DFT results

Calculations on an adsorbed zinc cluster of 6 atoms on clean distorted cubic TaN(100) (adsorption only, no surface reaction) with DFT (PBEsol) (remark: the same calculation in r2SCAN+rVV10 missed its lab check; a larger cell may hold a lower, longer shape; a soft, vacancy-free slab, unlike the real crystal) yield a heaped or upright minus flat-lying energy difference of 0.42 eV.